First-principles data

When the initial uptake of Si(NCO)4 with no inhibitor on clean Mo(110) vs. amorphous SiO2 with 4.1 OH/nm² (precursor at 10 Pa) is calculated with transition-state theory on r2SCAN+rVV10 (no better than guessing on published processes) (remark: this method missed its lab check on sticking probabilities; first steps on ideal surfaces, not a film's selectivity; one patch of a glass that a learned potential made; the reference surface relaxed to a lower form; the slab has a lower form; this approach missed its lab check on selectivity; uptake on Mo(110) may be too high), the log10 of the uptake rate on Mo(110) over that on SiO2 (150 °C) is 9.9, the log10 of the uptake rate on Mo(110) over that on SiO2 (250 °C) is 9.5 and the log10 of the uptake rate on Mo(110) over that on SiO2 (350 °C) is 9.2.